DFT results

The 119Sn Mössbauer parameters of Eu₂Sn₃O₈ [C2/m, No. 12] was studied in DFT-r2SCAN, where its mean isomer shift against CaSnO3 or SnO2 equals 0.44 mm/s.
Within r²SCAN+rVV10, the 119Sn Mössbauer parameters of C₁₂H₂₁ClO₃Sn₂ [P1̄, No. 2] is found to have a mean isomer shift against CaSnO3 or SnO2 of 1.29 mm/s.
The 119Sn Mössbauer parameters of MgPd₃Sn₂ [C2/m, No. 12] was studied in DFT-r2SCAN, where its mean isomer shift against CaSnO3 or SnO2 equals 1.82 mm/s.
The 119Sn Mössbauer spectrum of Ba6In2Sn [Immm] was studied in DFT-r2SCAN, where its mean isomer shift against CaSnO3 or SnO2 equals 2.05 mm/s.
Within DFT-r2SCAN, the 119Sn Mössbauer parameters of V₁₂CoSn₃ [Pmmm, No. 47] is found to have a mean isomer shift against CaSnO3 or SnO2 of 1.46 mm/s.
The 119Sn Mössbauer parameters of La₄Mg₅Sn₆ [Cmc2₁, No. 36] was studied in DFT-r2SCAN, where its mean isomer shift against CaSnO3 or SnO2 equals 1.88 mm/s.
The 119Sn Mössbauer spectrum of TaPd15Sn4 [P4/mmm] was studied in DFT-r2SCAN, where its mean isomer shift against CaSnO3 or SnO2 equals 1.68 mm/s.
The 119Sn Mössbauer parameters of Sn₂SeS₃ [Cm, No. 8] was studied in r²SCAN+rVV10, where its mean isomer shift against CaSnO3 or SnO2 equals 1.16 mm/s.
The 119Sn Mössbauer spectrum of Sn5SbTe4 [I4/m] was studied in r²SCAN+rVV10, where its mean isomer shift against CaSnO3 or SnO2 equals 3.22 mm/s.
Within DFT-r2SCAN, the 119Sn Mössbauer parameters of Ba₃Sn₉Bi₂ [Immm, No. 71] is found to have a mean isomer shift against CaSnO3 or SnO2 of 2.58 mm/s.
The 119Sn Mössbauer spectrum of Sr2RhPt3Sn4 [P-4m2] was studied in DFT-r2SCAN, where its mean isomer shift against CaSnO3 or SnO2 equals 1.69 mm/s.
Within DFT-r2SCAN, the 119Sn Mössbauer parameters of Ca₂Ni₃RhSn₄ [P4̄m2, No. 115] is found to have a mean isomer shift against CaSnO3 or SnO2 of 1.72 mm/s.